Task: estimate the r2SCAN+U+rVV10 result for monoclinic rubidium copper cobalt bromide (RbCuCoBr₅) [C2/c].
Answer: Vzz(Rb) 1.95 ×10²¹ V/m², ηQ(Rb) 0.29, size of the Rb NMR quadrupolar coupling CQ 6.31 MHz, highest zero-field quadrupole resonance frequency of the Rb nuclei 3.20 MHz, Vzz(Cu) -10.9 ×10²¹ V/m² and ηQ(Cu) 0.11

Q: What does r2SCAN meta-GGA give for hexagonal Sc-Sn-Bi compound Sc₁₀Sn₃Bi₃ [P6̄2m]?
A: The net spin moment is 0.3 μB per atom.

Task: estimate the r2SCAN meta-GGA result for orthorhombic Co-Ni compound Co₃Ni [Pmm2].
Answer: d ln μ/d ln V of the magnetic moment μ 0.57 and bulk modulus under hydrostatic loading 224 GPa

Q: What does r2SCAN meta-GGA give for orthorhombic Sc-Hf-Zn compound ScHf₅Zn₆ [Immm]?
A: The imaginary dielectric function ε2 (interband only) at 3 eV is 14 and the imaginary dielectric function ε2 (interband only) at 5 eV is 7.3.

Task: estimate the r2SCAN meta-GGA result for orthorhombic Ta-Mo-Pd compound TaMoPd₄ [Pmmm].
Answer: atomic volume 15 Å³ per atom

Q: What does r2SCAN meta-GGA give for monoclinic Zr₅O₂N₅ [Cm]?
A: The atomic volume is 12 Å³ per atom.

Q: What does r2SCAN meta-GGA give for orthorhombic niobium gallium carbide (Nb₆GaC₄) [Cmcm]?
A: The atomic volume is 13 Å³ per atom.

Task: estimate the r2SCAN+rVV10 shifted to the HSE06 gap result for triclinic C₁₂H₁₀Cl₂CuN₂O₅ [P1̄].
Answer: direct absorption edge (α = 1 μm⁻¹) 3.49 eV, calculated offset of the absorption onset above the band gap 0.45 eV, direct absorption edge (α = 10 μm⁻¹) 4.06 eV, direct contribution to the absorption coefficient at 589 nm 0.00 per μm and limiting efficiency of a 0.5-micrometre-thick solar cell based on the direct absorption spectrum 1.5 %

Q: What does r2SCAN meta-GGA give for monoclinic potassium beryllium hydride (KBe₂H₅) [C2]?
A: The non-SOC r2SCAN band gap is 5.10 eV.

Q: What does r2SCAN meta-GGA give for monoclinic Sc-Mg-Au compound ScMg₂Au₆ [C2/c]?
A: The average partial charge on scandium by Bader partitioning is 1.70 e, the average partial charge on magnesium by Bader partitioning is 1.63 e and the average partial charge on gold by Bader partitioning is -0.83 e.

Q: What does r2SCAN meta-GGA give for hexagonal W-Fe-Co compound W₂Fe₃Co [P6₃/mmc]?
A: The 400–700 nm absorption cross section per volume of a sphere in water in the small-particle limit is 10 μm²/μm³ and the 700–1350 nm absorption cross section per volume of a sphere in water in the small-particle limit is 3.7 μm²/μm³.

Task: estimate the r2SCAN meta-GGA result for tetragonal La₅Ge₂Sb [I4/mcm].
Answer: net magnetization 0.17 T and spin polarisation at the Fermi level 48 %